DFT results

| Compound | Space group | Case | Theory | Remark | RPBE activation energy for H2 dissociation from the gas phase [eV] | DFT-RPBE transition state energy for dissociative chemisorption of H2 [eV] | RPBE dissociative adsorption energy of H2 (adjacent fragments) [eV] |
|---|---|---|---|---|---|---|---|
| spinel LiTi2O4 | Fd-3m | (100) surface | RPBE | on (100), next to O and Ti | 1.02 | 1.02 | 0.54 |
| Cu5Sn4 | C2 | (20-1) surface | RPBE | on the CuSn side of (20−1), next to Cu | 0.99 | 0.99 | 0.59 |
| Cu4Ir5Pt6(0001) surface | #164 | - | RPBE | on (0001), next to Pt | 0.55 | 0.55 | -0.29 |
| hexagonal La2O3(01-11) surface | - | - | RPBE | on (01−11), next to La and O | 0.27 | 0.27 | 0.07 |
| RuZn3 | P63/mmc | (10-10) surface | RPBE | on (10−10), nearest to Ru | 0.49 | 0.49 | -0.46 |